Crystal  Symmetry  Case  Theory  Remark  Result
amorphous phase of In-Ga-Zn-O with 1:3:6 cation stoichiometry  -  O atom (neighbours Ga at 1.82 Å (which has 4 O), In at 2.03 Å (5 O), Zn at 2.16 Å (5 O)), defect-free, quenched sample 1, 1 eV broadening, energy scale calibrated to ZnO's measured peak  r2SCAN with a full core hole  not checked against measurements; a learned potential made the glass  O K-edge σ_abs at peak 1 of 3 0.91 Mb; O K-edge absorption cross section at the 2nd of 3 peaks 0.61 Mb; O K-edge XANES intensity at the top of peak 3 of 3 (as a cross section) 0.45 Mb
the gas-phase ion-pair formation e⁻ + PtHMe3 → PtMe3⁺ + H⁻ + e⁻  -  -  ωB97M-V//ωB97X-D3(BJ)  not checked against measurements  reaction threshold energy from thermochemistry at 0 K 8.14 eV
heavily bismuth-doped 3C-SiC (F-43m, doping concentration 1.8×10²¹ cm⁻³, 3.7% C-site substitution)  -  periodic array of neutral dopants, at the undoped r2SCAN lattice, no spin-orbit coupling  r2SCAN  not checked against measurements  root-mean-square matrix element for electron scattering by dopants, multiplied by the cell volume, at wavevector transfer 0.96 Å⁻¹ and 0.89 eV from the band edge 150 eV Å³
amorphous In-Ga-Zn oxide (In:Ga:Zn = 4:1:1)  -  O atom (bonded to 2 In and 2 Ga; 2.59 Å from the defect) at an O vacancy holding one H (charge +1; as H on metal; the missing O was bonded to 3 In and 1 Ga; nearest metals In at 2.2 Å, In at 2.3 Å, Zn at 2.8 Å, In at 2.8 Å and Ga at 3.3 Å)  LAK on r2SCAN geometries  such values missed their lab check; a learned potential made the glass  C_Q(¹⁷O) -2.37 MHz
gaseous SiF2I2⁺  -  doublet, cation of: difluorodiiodosilane  ωB97X-D3(BJ)  -  Si–F distance (center to ligand) 1.555 angstrom; Si–I distance (center to ligand) 2.405 angstrom; F–Si–F angle 112 deg; angle subtended at Si by F and I 114 deg; I–Si–I angle 85 deg
alpha-Al2O3  R-3c  vacancy of O, net spin 1 μB at charge +1 and 0 μB at charge 0  DD-r2SCAN  -  configuration-coordinate difference ΔQ between the q = +1 and q = 0 equilibrium geometries 1.89 amu^½ Å; maximum displacement of any atom between the q = +1 and q = 0 geometries 0.21 angstrom
MoPt2-type Ni2V  -  r2SCAN structure, axes a < b < c  PBEsol  -  G/A (ballistic) across (111) 1.34 ×10¹⁵ S/m²
gaseous Co(O2CH)2⁻  -  triplet, rearranged, anion of: bis(formato)cobalt  ωB97X-D3(BJ)  -  zero-point energy 1.245 eV
α-cristobalite SiO2(101) with 2.4 OSiMe3 and 2.4 OH per nm²  -  surface O atom (bonded to H and Si, and to Hf of the adsorbate; 3.4 Å below the adsorbate-free surface's top heavy atom) beside intact adsorbed HfCl4, coverage 0.61 per nm²  r2SCAN on r2SCAN+rVV10 geometries  one of several forms of this termination  ground-state Bader charge of O -1.47 e; Bader charge on O in the core-hole state, including the charge of the hole -0.91 e
BN  F-43m, no. 216  1/2[1-10](111) slip, in the shuffle set, under 3% tensile strain along the plane's normal, counting the work against that constant stress  r2SCAN  not checked against measurements; the crystal is soft or unstable, so it depends on the cell's height  unstable stacking energy, atoms relaxed only perpendicular to the fault plane 6402 mJ/m²; normalised shear displacement at the peak of the γ-line, out-of-plane relaxation only 0.5; τ_max (relaxed only along the normal) 83.39 GPa
reaction CH3NCH2* + O* → CH3NCH* + OH* on the Mo(321) surface  -  -  optB88-vdW//rev-vdW-DF2  the same calculation in rev-vdW-DF2 missed its lab check  E_a relative to separately adsorbed reactants 1.40 eV
InGaZnO4 in a low-density amorphous state at 5.53 g/cm³  -  O atom (neighbours Ga at 1.82 Å (which has 4 O), Zn at 1.94 Å (4 O), In at 2.07 Å (4 O); 3.28 Å from the defect) at an O vacancy (charge +1; the missing O was bonded to 2 In and 1 Ga; nearest metals Ga at 1.9 Å, In at 1.9 Å, In at 2.5 Å, Zn at 3.2 Å and In at 3.5 Å)  HSE06 on r2SCAN geometries  not checked against measurements; a learned potential made the glass; this form is never the stable one in HSE06  contact hyperfine parameter for O-17 -31.6 MHz; ¹⁷O hyperfine tensor eigenvalue closest to zero -22.7 MHz; principal value of A(¹⁷O) with the second-largest magnitude -22.8 MHz; principal value of A(¹⁷O) with the largest magnitude -49.3 MHz
dissociation of C2F3I⁻ into CF2CI and F⁻ in the gas phase  -  parent molecule: trifluoroiodoethylene  ωB97M-V//ωB97X-D3(BJ)  not checked against measurements  D(0 K) 2.60 eV
interstitially incorporated W in amorphous Ta36Si14N50  -  relaxed from the largest voids, mean over sites  PBEsol on r2SCAN geometries  not checked against measurements; a learned potential made the glass; the glass settled further at some sites  solution energy relative to bulk W 0.80 eV
Σ83 (119)[1-10] symmetric tilt grain boundary in fluorite CoSi2  -  -  LAK + Landauer transport  the same calculation in r2SCAN missed its lab check on pure metals' clean boundaries; a lower structure may exist  AR 1.31 fΩ m²; ⟨R⟩, average electron reflection probability 50.7 %; areal Landauer conductance 0.3861 ×10¹⁵ S/m²
Ge4Se3S  P-1  Cl on S's site, an ordered alloy  HSE06  a further charge may be stable; this method missed its lab check  highest stable defect charge state 1 e; q_min (lowest stable charge state) 0.00 e
aqueous equilibrium [Ce(H2O)9]⁴⁺ + C2H4NO2⁻ ⇌ [Ce(C2H5NO2)(OH)(H2O)5]³⁺ + 3 H2O  -  ligand, in any protonation state: glycinate  r2SCAN-D4/SMD//B3LYP-D4 with 12 explicit outer waters  the same calculation in ωB97M-V/SMD missed its lab check; the method's mean absolute error on like measurements is 1.9 log units  log K for binding at 25 °C 12.0
amorphous phase of In-Ga-Zn-O with 4:2:3 cation stoichiometry  -  Ga atom (bonded to 4 O; 3.83 Å from the defect) at an O vacancy holding one H (charge +1; as H on metal; the missing O was bonded to 2 In and 2 Ga; nearest metals Ga at 1.8 Å, Ga at 2.1 Å, In at 2.5 Å, In at 2.5 Å and Zn at 3.2 Å)  HSE06 on r2SCAN geometries  such values missed their lab check; a learned potential made the glass; the sign means little, as η is near 1  C_Q (e²qQ/h) of ⁷¹Ga -8.6 MHz
amorphous oxide of Ga and Zn in the atomic ratio 2:1  -  O atom (neighbours Zn at 1.88 Å (which has 4 O), Zn at 1.91 Å (4 O), Zn at 1.95 Å (5 O); 2.32 Å from the defect) at an O vacancy (charge 0; the missing O was bonded to 2 Ga and 2 Zn; nearest metals Ga at 1.4 Å, Ga at 1.6 Å, Zn at 2.1 Å, Zn at 2.6 Å and Ga at 3.4 Å)  r2SCAN  such values missed their lab check; a learned potential made the glass  C_Q(¹⁷O) 5.13 MHz; η_Q 0.41
a-TiO2 with a surface OH coverage of 4.1 per nm²  -  tricarbonyl(2,3-dimethylbutadiene)ruthenium adsorbed, 1.46 nm² cell  optB88-vdW//r2SCAN+rVV10  not checked against measurements; one patch of a glass that a learned potential made  adsorption energy for molecular (undissociated) adsorption, negative if favourable -1.17 eV
N on O's site in amorphous In-Ga-Zn oxide (In:Ga:Zn = 1:3:2)  -  at an O site originally bonded to Ga at 1.84 Å, Zn at 1.88 Å, In at 2.22 Å, Fermi level at the conduction band minimum, against ½N2 and ½O2  HSE06  a learned potential made the glass; not checked against measurements, and a related check on crystals missed; a single hole may be bound too weakly; one site in one model  formation energy in charge state 0 4.49 eV
Si52N56H16 supercell representing Si-rich amorphous SiN:H with 13 at% H  -  reaction Si-N + NH3 → Si-NH2 + H-N of one molecule with one Si-N bond, at one 1.83 Å bond picked for a low product, with the attacked Si bonded to 3 N and 1 Si, and the leaving N to 3 Si at angles of 114° and 125° to the bond  r2SCAN+rVV10  not checked against measurements; the glass is a bond-switching model  energy of the pre-reaction complex relative to the gas-phase molecule and the bare glass -0.59 eV
Au  Fm-3m, no. 225  freestanding NW (wire axis ∥ [111], D = 0.47 nm), 7 atoms per repeat  r2SCAN  -  density of states at the Fermi level 1.02 states/(eV atom)
strontium-doped HfO2 in the polar Pca2_1 phase, Sr on 3.12% of cation sites with compensating V_O on 1.56% of O sites  -  (001) film at +1% biaxial strain, one quasi-random Hf31SrO63 cell, uniform polarization reversal with the polar and spacer layers swapping roles  r2SCAN+rVV10  -  saddle-point volume per cation site 34.25 Å³; theoretical band gap E_g (at the transition state) 4.02 eV